Compound & Space group & Case & Theory & Result \\
\hline
PdSi$_2$ & Fm$\bar{3}$m & - & WC & density of states N(E) averaged over approximately E$_F$ ± 0.4 eV 0.302 states/eV per atom \\
Sn9Si & R3m & - & HSE & volume per atom 33.5 Å³ per atom \\
InO$_{12}$Sc$_6$Y & R$\bar{3}$ & - & rVV10 & electron effective mass 2.37 mₑ \\
CaO$_2$Sr & P4/mmm & - & rigid-ion Morse (force field) & lowest optical-branch frequency at the BZ center (negative for an imaginary mode) 124.3 cm⁻¹ \\
Ba2Cu2MnO2Se2 & I4/mmm & - & HSE & net spin moment 0.56 μB/atom \\
N$_6$Nb$_5$Ta & P$\bar{6}$m2 & - & GGA-PBEsol & volume per atom 10.4 Å³ per atom \\
AlGeP & P3m1 & - & GGA-PBEsol & calculated energy gap 0.62 eV \\
Cl$_2$K & I4/mmm & keeping the RbCl$_2$ lattice & PBEsol+D3(BJ) & calculated energy gap 2.37 eV \\